Computed values

Within r2SCAN+rVV10, a (100)-oriented Zn₂TeSe surface (P-4m2) is found to have a γ_surf of 0.5 J m-2.

Within r2SCAN, a (210)-oriented Ti₂MoIr surface (Fm-3m) is found to have a γ_surf of 2.9 J m-2.

a (100)-oriented chrysoberyl-type beryllium chromite surface was studied in r2SCAN+U, where its γ_surf equals 2.1 J m-2.

Within r2SCAN, a (102)-oriented AgCuAl₂S₄ surface (I-4) is found to have a γ_surf of 0.6 J m-2.

a (0001)-oriented PbHf(BO₃)₂ surface (R-3) was studied in r2SCAN, where its γ_surf equals 0.4 J m-2.

a (01-18)-oriented Fe₃Co₂ surface (R-3m) was studied in r2SCAN, where its γ_surf equals 2.7 J m-2.

The (110) surface of CuMg2InSe4 (Cm) was studied in r2SCAN+rVV10, where its γ_surf equals 0.6 J m-2.

a (130)-oriented Sr₂InF₇ surface (P2₁/c) was studied in r2SCAN, where its γ_surf equals 0.5 J m-2.

Within r2SCAN, a (11-23)-oriented ScNbPd₂Sn₂ surface (R3m) (remark: may be polar) is found to have a γ_surf of 1.6 J m-2.

Within r2SCAN, a (211)-oriented Zr₅Ge₄ surface (P4₁2₁2) is found to have a γ_surf of 1.8 J m-2.

Within r2SCAN, a (001)-oriented Zr₂PtSi₂ surface (C2/m) is found to have a γ_surf of 1.9 J m-2.

a (112)-oriented TiTa₃B₄ surface (Pmm2) was studied in r2SCAN, where its γ_surf equals 3.5 J m-2.

a (10-1)-oriented Ho₂W₂C₃ surface (C2/m) was studied in r2SCAN, where its γ_surf equals 2.4 J m-2.

a (010)-oriented AgMgGaTe₃ surface (Cc) was studied in r2SCAN, where its γ_surf equals 0.3 J m-2.

Within r2SCAN, the (011) surface of Ca7SnN6 (Ibam) is found to have a γ_surf of 1.1 J m-2.

a (103)-oriented MgCdSe₂ surface (I-42d) was studied in r2SCAN, where its γ_surf equals 0.6 J m-2.

The (101) surface of Mn6RuRh (P4/mmm) was studied in r2SCAN, where its γ_surf equals 2.1 J m-2.

The (001) surface of Ge8Se7S (P-1) was studied in r2SCAN+rVV10, where its γ_surf equals 0.2 J m-2.

Within r2SCAN, the (010) surface of Sr3Pt4Cd7 (Immm) is found to have a γ_surf of 0.8 J m-2.

The (02-21) surface of VCo2Ni (R-3m) was studied in r2SCAN, where its γ_surf equals 2.6 J m-2.

Within r2SCAN, a (001)-oriented La₂NiRhO₆ surface (P2₁/c) (remark: perhaps lowered by a distortion) is found to have a γ_surf of 1.4 J m-2.

The (010) surface of Sr2RuTaO6 (P21/c) was studied in r2SCAN, where its γ_surf equals 1.4 J m-2.

The (001) surface of Sc2BiO (P4/nmm) was studied in r2SCAN+rVV10, where its γ_surf equals 0.7 J m-2.

Within r2SCAN, a (10-2)-oriented GePN₃ surface (P2₁) (remark: may be polar) is found to have a γ_surf of 1.8 J m-2.